Task: estimate the PBEsol result for orthorhombic YGeSi [Cmcm].
Answer: volume per atom 20.1 Å³ per atom